Calculated properties

Y2Th3MoO12 (P4/nbm) | r2SCAN meta-GGA (remark: or more) | electron mass in the heaviest direction: 50 mₑ | hole mass in the heaviest direction: 50 mₑ
ClIZr (C2/m) | r2SCAN meta-GGA (remark: or more) | electron mass in the heaviest direction: 50 mₑ
copper chromium diselenide (CuCrSe2) (R3m) | r2SCAN meta-GGA (remark: or more) | electron mass in the heaviest direction: 50 mₑ
Br4Li2Mn (Cmmm) | r²SCAN+U+rVV10 (remark: or more) | electron mass in the heaviest direction: 50 mₑ | hole mass in the heaviest direction: 50 mₑ
Sr3Sc2O5I2 (I4/mmm) | r²SCAN+rVV10 (remark: or more) | electron mass in the heaviest direction: 50 mₑ | hole mass in the heaviest direction: 50 mₑ
Br3Nb2O3 (C2) | r²SCAN+rVV10 (remark: or more) | electron mass in the heaviest direction: 50 mₑ
Br2Ca3H4 (I4/mmm) | r²SCAN+rVV10 (remark: or more) | electron mass in the heaviest direction: 50 mₑ | hole mass in the heaviest direction: 50 mₑ
Mg4PS4Sc (Cm) | a calculation of effective masses (r²SCAN on HSE06's structure, without spin-orbit coupling) (remark: or more) | electron mass in the heaviest direction: 50 mₑ
Ga2I5La (P21/m) | r²SCAN+rVV10 (remark: or more) | electron mass in the heaviest direction: 50 mₑ | hole mass in the heaviest direction: 50 mₑ